crystal & symmetry & functional & energy of cohesion [eV per atom] \\
\hline
Ca₂O₆SrTe & R3̄ & AFQMC & 4.960 \\